First-principles data

formula	method	remark	result	observed
MgTe/CdTe, strained to CdTe (110)	HSE06 + spin-orbit coupling	-	conduction band offset ΔE_c (positive if lower in the first layer) -0.955 eV; valence band offset ΔE_v (positive if lower in the second layer) -0.670 eV; computed energy gap of the first layer 2.89 eV; computed energy gap of the second layer 1.27 eV	-
In0.125Al0.5625Ga0.3125N/In0.1875Ga0.8125N on ZnO(0001)	HSE06 + spin-orbit coupling	-	conduction band offset ΔE_c (positive if lower in the first layer) -0.746 eV; computed energy gap of the first layer 3.61 eV	-
Ge/GaAs0.5P0.375Sb0.125, strained to GaAs (110)	HSE06 + spin-orbit coupling	this method failed a lab check: barrier for electrons	conduction band offset ΔE_c (positive if lower in the first layer) 0.170 eV	-
AlP/AlAs, strained to AlAs0.5P0.5 (110)	HSE06 + spin-orbit coupling	-	conduction band offset ΔE_c (positive if lower in the first layer) 0.177 eV; valence band offset ΔE_v (positive if lower in the second layer) -0.559 eV; computed energy gap of the first layer 2.14 eV; computed energy gap of the second layer 1.76 eV	-
AlAs1−xPx (x = 0.1875)/InxAl1−xP (x = 0.5), strained to GaAs (001)	HSE06 + spin-orbit coupling	-	conduction band offset ΔE_c (positive if lower in the first layer) 0.0993 eV; valence band offset ΔE_v (positive if lower in the second layer) 0.141 eV; computed energy gap of the first layer 1.96 eV; computed energy gap of the second layer 2.20 eV	-
InxGa1−xAs (x = 0.25)/GaAs1−xSbx (x = 0.4375), strained to GaAs (001)	HSE06 + spin-orbit coupling	-	conduction band offset ΔE_c (positive if lower in the first layer) 0.390 eV; valence band offset ΔE_v (positive if lower in the second layer) -0.474 eV; computed energy gap of the first layer 0.950 eV; computed energy gap of the second layer 0.866 eV	-
AlxGa1−xSb (x = 0.6875)/Al0.6875Ga0.3125As0.625Sb0.375, strained to GaAs0.375Sb0.625 (001)	HSE06 + spin-orbit coupling	-	conduction band offset ΔE_c (positive if lower in the first layer) -0.0571 eV; valence band offset ΔE_v (positive if lower in the second layer) 0.452 eV; computed energy gap of the first layer 1.05 eV; computed energy gap of the second layer 1.45 eV	-
InxGa1−xSb (x = 0.125)/InxGa1−xSb (x = 0.3125), strained to Al0.125Ga0.875Sb (001)	HSE06 + spin-orbit coupling	-	conduction band offset ΔE_c (positive if lower in the first layer) -0.0266 eV; valence band offset ΔE_v (positive if lower in the second layer) -0.0732 eV; computed energy gap of the first layer 0.448 eV; computed energy gap of the second layer 0.348 eV	-
Ge/Si1−xGex (x = 0.75), strained to Si0.5Ge0.5 (001)	HSE06 + spin-orbit coupling	-	conduction band offset ΔE_c (positive if lower in the first layer) -0.0898 eV; valence band offset ΔE_v (positive if lower in the second layer) 0.257 eV; computed energy gap of the first layer 0.681 eV; computed energy gap of the second layer 0.848 eV	-
In0.5Ga0.5As0.8125P0.1875/In0.5Al0.25Ga0.25As0.3125P0.6875, strained to InP (001)	HSE06 + spin-orbit coupling	-	conduction band offset ΔE_c (positive if lower in the first layer) 0.451 eV; valence band offset ΔE_v (positive if lower in the second layer) 0.246 eV; computed energy gap of the first layer 0.789 eV; computed energy gap of the second layer 1.49 eV	-
InxGa1−xP (x = 0.75)/InxGa1−xAs (x = 0.5625), strained to InP (001)	HSE06 + spin-orbit coupling	-	conduction band offset ΔE_c (positive if lower in the first layer) -0.375 eV; valence band offset ΔE_v (positive if lower in the second layer) -0.362 eV; computed energy gap of the first layer 1.34 eV; computed energy gap of the second layer 0.601 eV	-
In0.75Al0.25As0.875Sb0.125/AlAs1−xSbx (x = 0.875), strained to InP (001)	HSE06 + spin-orbit coupling	-	conduction band offset ΔE_c (positive if lower in the first layer) 0.753 eV; valence band offset ΔE_v (positive if lower in the second layer) -0.222 eV; computed energy gap of the first layer 0.646 eV; computed energy gap of the second layer 1.18 eV	-
GaN/In0.0625Al0.25Ga0.6875N, strained to GaN (10−10)	HSE06 + spin-orbit coupling	-	conduction band offset ΔE_c (positive if lower in the first layer) 0.0947 eV; computed energy gap of the first layer 3.22 eV; computed energy gap of the second layer 3.46 eV	-
InxGa1−xAs (x = 0.125)/In0.3125Al0.25Ga0.4375As, strained to InP (001)	HSE06 + spin-orbit coupling	-	conduction band offset ΔE_c (positive if lower in the first layer) 0.196 eV; valence band offset ΔE_v (positive if lower in the second layer) 0.203 eV; computed energy gap of the first layer 0.616 eV; computed energy gap of the second layer 1.01 eV	-
SrTi0.5Ge0.5O3/K0.5Na0.5NbO3 on SrTiO3(001)	a dielectric-dependent hybrid + spin-orbit coupling	this method failed a lab check: barrier for electrons	conduction band offset ΔE_c (positive if lower in the first layer) -1.66 eV	-
In0.625Ga0.375As/In0.625Al0.375As on In0.625Al0.375As(001)	HSE06 + spin-orbit coupling	-	conduction band offset ΔE_c (positive if lower in the first layer) 0.430 eV; valence band offset ΔE_v (positive if lower in the second layer) 0.190 eV; computed energy gap of the first layer 0.514 eV; computed energy gap of the second layer 1.13 eV	-
GaAs/ZnSe, strained to AlAs (110)	HSE06 + spin-orbit coupling	this method failed a lab check: barrier for electrons	conduction band offset ΔE_c (positive if lower in the first layer) 0.0739 eV	the interface of ZnSe with GaAs: conduction band offset 0.26 eV (in size, (001) face, ZnSe on GaAs(001), Zn-rich interface, photoemission)
InAs0.1875P0.8125/In0.5Al0.5As0.75P0.25 on InP(001)	HSE06 + spin-orbit coupling	-	conduction band offset ΔE_c (positive if lower in the first layer) 0.417 eV; valence band offset ΔE_v (positive if lower in the second layer) 0.00487 eV; computed energy gap of the first layer 1.17 eV; computed energy gap of the second layer 1.59 eV	-
SrxPb1−xHfO3 (x = 0.5)/BaSnO3, strained to PrScO3 (001)	a dielectric-dependent hybrid + spin-orbit coupling	this method failed a lab check: barrier for electrons	conduction band offset ΔE_c (positive if lower in the first layer) -2.06 eV	-
HgxMg1−xTe (x = 0.6875)/MgTe, strained to Hg0.625Zn0.375Te (001)	HSE06 + spin-orbit coupling	-	conduction band offset ΔE_c (positive if lower in the first layer) 1.62 eV; valence band offset ΔE_v (positive if lower in the second layer) 0.884 eV; computed energy gap of the first layer 0.518 eV; computed energy gap of the second layer 3.02 eV	-
InxGa1−xAs (x = 0.5625)/GaAs1−xSbx (x = 0.6875), strained to InP (001)	HSE06 + spin-orbit coupling	-	conduction band offset ΔE_c (positive if lower in the first layer) 0.605 eV; valence band offset ΔE_v (positive if lower in the second layer) -0.554 eV; computed energy gap of the first layer 0.601 eV; computed energy gap of the second layer 0.652 eV	-
In0.375Al0.1875Ga0.4375As/GaAs1−xSbx (x = 0.8125), strained to InP (110)	HSE06 + spin-orbit coupling	-	conduction band offset ΔE_c (positive if lower in the first layer) 0.522 eV; valence band offset ΔE_v (positive if lower in the second layer) -0.779 eV; computed energy gap of the first layer 0.883 eV; computed energy gap of the second layer 0.625 eV	-
Ge/Si1−xGex (x = 0.71875), strained to Si0.75Ge0.25 (110)	HSE06 + spin-orbit coupling	-	conduction band offset ΔE_c (positive if lower in the first layer) -0.0545 eV; valence band offset ΔE_v (positive if lower in the second layer) 0.307 eV; computed energy gap of the first layer 0.432 eV; computed energy gap of the second layer 0.685 eV	-
GaSb/In0.25Al0.3125Ga0.4375As0.5625Sb0.4375, strained to GaSb (001)	HSE06 + spin-orbit coupling	-	conduction band offset ΔE_c (positive if lower in the first layer) -0.236 eV; valence band offset ΔE_v (positive if lower in the second layer) 0.281 eV; computed energy gap of the first layer 0.589 eV; computed energy gap of the second layer 0.634 eV	-